Calculated properties

formula  case  method  density of states within about 0.2 eV of the Fermi energy [states/eV per atom]
linzhiite (FeSi2)  (110) surface, 5.7 Å film  HSE06  0.488